Computed values

* CuO (copper oxide), ultrathin sheet: PBE+D3 calculated E_gap 0.0 eV
* InGaAlSb3 (indium gallium aluminum antimonide) in Imm2, #44, (100) facet, d_slab = 4.4 Å: DFT (PBEsol) electron affinity 3.9 eV
* Sn3S4Se2 in P3m1, #156: PBE+D3(BJ) calculated E_gap 0.8 eV
* GeSb2SeTe3, neutral Se vacancy in a sheet, 28-atom cell: DFT-LDA calculated gap between the highest occupied and lowest unoccupied levels 0.140 eV
* MgZn2O3 in P21: r2SCAN meta-GGA lattice parameter a 3.256 angstrom, lattice parameter b 5.189 angstrom, lattice parameter c 8.571 angstrom
* BaZrAl4Ge4 in P2/m: vdW-DF-C09 atomic volume 22 Å3/atom
* r-BN in R3m, sheet, 3 layers: DFT-LDA (remark: doubtful) electron affinity 2.1 eV; vs experimental value: BN (cubic, F-43m): electron affinity -0.3 eV
* WPN in P3m1, #156: RPBE G_VRH 141.0 GPa, isotropic Young's modulus in the Voigt–Reuss–Hill (VRH) scheme 353.5 GPa, ν (Hill average) 0.253, longitudinal sound velocity vl (polycrystalline) 6.524 km s⁻¹, speed of sound (shear waves, polycrystal) 3.750 km s⁻¹, Debye temperature from elastic constants 532.4 K